Simulation summary

GaN (000-1) surface, 2×2, Ga adatoms, otherwise adsorbate-free, neutral Ge atom on Ga's site, 1.05 nm² surface cell / rev-vdW-DF2//r²SCAN+rVV10 (remark: r2SCAN+rVV10 missed its lab check; the polar slab has an unscreened field; the reference has a trapped carrier, so it depends on that one's depth) / segregation energy from the sixth atomic layer to an adatom's place (negative if favourable): -0.01 eV / segregation energy from the sixth atomic layer to the second atomic layer (negative if favourable): -0.64 eV / segregation energy from the sixth atomic layer to the fourth atomic layer (negative if favourable): -0.17 eV